First-principles data

Crystal & Space group & Case & Method & Nuclear quadrupole splitting of Ir [mm/s] & EFG tensor eigenvalue V_zz for Ir [×10²¹ V/m²] & Quadrupole asymmetry parameter for iridium \\
\hline
RhIrAsO6 & P-31c & 193Ir Mössbauer spectrum & r2SCAN & 1.96 & 12.7 & 0.00 \\
monoclinic Hf2IrCu & No. 11 & recoil-free γ-ray resonance absorption by iridium-193 & r2SCAN & 4.57 & 29.2 & 0.28 \\